HfN2TiZr2 [Amm2]; MACE-MPA-0 (machine-learned potential); volume 15.1 Å³/atom